Calculations on a surface Hf atom (bonded to 6 O, and to F of the adsorbate; 3.1 Å below the adsorbate-free surface's top heavy atom) beside reacted CF2 (turned into CHF2 (with H from the slab, on Hf and O)) on amorphous HfO2 with a surface OH density of 6.7 nm⁻² (adsorption density 0.84 nm⁻²) with HSE06 ΔSCF on r2SCAN+rVV10 geometries (remark: its lab check passed, but had no case like this; one small patch, and a learned potential made the glass; its calibration, in a metal, may not carry over; other products may be lower; less sure for a transition metal in a compound) yield a Hf 4f7/2 binding energy (referenced to the vacuum level of the adsorbate-free surface, calibrated to one measured line) of 21.16 eV.